Computed values

[DD-r2SCAN] monoclinic HfO2 (P21/c), interstitial Cu, net spin 0 μB at charge +3 and 1 μB at charge +2 (remark: the host also self-traps holes; such values missed their lab check): vertical photoionisation energy for hole release from charge state +3 = 2.05 eV